{"formula": "methylated amorphous SiO2 (a model of SiOCH), with 2.8 Si-CH3 and 1.4 OH per nm²", "case": "reaction O-H* + SiMe(NMe2)3 → O-SiMe(NMe2)2* + HNMe2 (SiMe(NMe2)3 = tris(dimethylamino)(methyl)silane), 1.45 nm² cell, gas at 10 Pa", "xc": "transition-state theory on r2SCAN+rVV10", "remark": "this method missed its lab check on sticking probabilities; one patch of a glass that a learned potential made; the slab may have a lower form", "Arrhenius activation energy at 250 °C, relative to the adsorbed state [eV]": 0.67, "log10 A (s⁻¹), reaction from the adsorbed state, 250 °C": 10.6, "log10(k/s⁻¹) from the adsorbed state at 250 °C": 4.2, "log10 of the reverse rate constant in s⁻¹ at 250 °C": -2.3, "log10 of the reaction probability at 250 °C": -6.6}
{"formula": "amorphous HfO2 surface bearing 6.7 OH groups per nm²", "case": "reaction C5H13O3Si* + H2O → C5H14O3Si + OH* at a full inhibitor layer of trimethoxy(propyl)silane (bound by Si(nPr)(OMe)3 + H* → SiC5H13O2* + CH4O; 2.5 per nm²), lateral cell area 1.19 nm², under 10 Pa of gas", "xc": "transition-state theory on r2SCAN+rVV10", "remark": "this method missed its lab check on layers' densities and losses; one patch of a glass that a learned potential made", "Arrhenius activation energy at 250 °C, relative to the adsorbed state [eV]": 0.78, "log10 A (s⁻¹), reaction from the adsorbed state, 250 °C": 11.9, "log10(k/s⁻¹) from the adsorbed state at 250 °C": 4.3, "log10 of the reverse rate constant in s⁻¹ at 250 °C": 10.3, "−k_B d ln k_des/d(1/T) of the gaseous product at 250 °C [eV]": 0.91, "log10 of the frequency factor for desorption of the gaseous product in s⁻¹ at 250 °C": 21.2}
{"formula": "amorphous Si3N4 surface with 4.3 NH2 nm⁻² and 4.3 NH nm⁻²", "case": "reaction [CH3O3S]* + Mo(CO)6 → [CH3O3S]Mo(CO)5* + CO at a full inhibitor layer of methanesulfonic acid (bound by MeSO3H + NH2* → CH3SO3* + NH3; 3.4 per nm²), less one molecule per cell,, lateral cell area 1.16 nm², under 10 Pa of gas", "xc": "transition-state theory on ωB97M-V//r2SCAN+rVV10", "remark": "not checked against measurements; its edge-sharing tetrahedra may be unusually reactive; one patch of a glass that a learned potential made; the slab has a lower form; with estimated vibrations", "Arrhenius activation energy at 250 °C, relative to the adsorbed state [eV]": 1.54, "log10(k/s⁻¹) from the adsorbed state at 250 °C": -2.0, "log10 of the reverse rate constant in s⁻¹ at 250 °C": 9.6, "log10 of the reaction probability at 250 °C": -12.3}
{"formula": "Ru (0001), bare", "case": "reaction [C6H13S]* + RuO4 → [C6H13S]ORuO3* at a full inhibitor layer of hexanethiol (bound by HexSH → C6H13S* + ½ H2; 5.7 per nm²), lateral cell area 1.57 nm², under 10 Pa of gas", "xc": "transition-state theory on rev-vdW-DF2//r2SCAN+rVV10", "remark": "not checked against measurements; each molecule is taken to wait as the bound ion; from a constrained structure, not a true saddle; the adsorbed precursor is ionized, so this holds only at about one per cell; the top may be a constrained point on the way into the layer; with estimated vibrations", "Arrhenius activation energy at 250 °C, relative to the adsorbed state [eV]": 1.01, "log10(k/s⁻¹) from the adsorbed state at 250 °C": 2.3}
{"formula": "amorphous Al2O3 with 7.2 OH per nm²", "case": "reaction AsH3 → AsH2* + H* (with the H going to the surface's O), 1.11 nm² cell, gas at 10 Pa", "xc": "transition-state theory on HSE06-D3(BJ)//r2SCAN+rVV10", "remark": "r2SCAN+rVV10 missed its lab check on sticking probabilities; a lower path may exist; one patch of a glass that a learned potential made; the slab has a lower form", "Arrhenius activation energy at 250 °C, relative to the adsorbed state [eV]": 1.22, "log10(k/s⁻¹) from the adsorbed state at 250 °C": 0.8, "log10 of the reverse rate constant in s⁻¹ at 250 °C": 4.9, "log10 of the forward turnover frequency in s⁻¹ at 250 °C, neglecting the reverse reaction": -6.3}
{"formula": "bare W(110)", "case": "reaction Hf(MeCp)2Me(OMe) → C14H19HfO* + H* (by C-H scission; Hf(MeCp)2Me(OMe) = methoxo(methyl)bis(methylcyclopentadienyl)hafnium) at a full inhibitor layer of pyridine (bound by pyridine → C5H4N* + ½ H2; 4.7 per nm²), 1.48 nm² cell, gas at 10 Pa", "xc": "transition-state theory on r2SCAN+rVV10", "remark": "not checked against measurements; the inhibitors move aside, over an unknown barrier; with estimated vibrations", "Arrhenius activation energy at 250 °C, relative to the adsorbed state [eV]": 2.47, "log10 A (s⁻¹), reaction from the adsorbed state, 250 °C": 10.7, "log10(k/s⁻¹) from the adsorbed state at 250 °C": -13.1, "log10 of the reaction probability at 250 °C": -26.1}
{"formula": "clean (100) surface of TiN", "case": "reaction HfCl4 → HfCl3* + Cl* at a full inhibitor layer of ethanol (bound by EtOH → C2H5O* + ½ H2; 6.7 per nm²), lateral cell area 1.78 nm², under 10 Pa of gas", "xc": "transition-state theory on rev-vdW-DF2//r2SCAN+rVV10", "remark": "not checked against measurements; from a constrained structure, not a true saddle; the top may be a constrained point on the way into the layer; with estimated vibrations", "Arrhenius activation energy at 250 °C, relative to the adsorbed state [eV]": 1.47, "log10(k/s⁻¹) from the adsorbed state at 250 °C": -1.5, "log10 of the reverse rate constant in s⁻¹ at 250 °C": -1.8, "log10 of the reaction probability at 250 °C": -16.0}